Calculated properties

Compound  Symmetry  System  Functional  Nearest-neighbour Ru–C distance, charge state +1 [Å]  off-centre displacement of the Ru atom at charge +1 [Å]  Nearest-neighbour Ru–C distance, charge state 0 [Å]  off-centre displacement of the Ru atom at charge 0 [Å]  Nearest-neighbour Ru–C distance, charge state -1 [Å]  off-centre displacement of the Ru atom at charge -1 [Å]
C  Fd-3m  Ru on C's site  DD-RSH-CAM  1.81  0.03  1.80  0.01  1.80  0.14